{"compound": "SrIr2Zn", "space_group": "R-3m", "method": "GGA-PBEsol", "electron-phonon resistivity at 300 K [micro-ohm cm]": 64.1}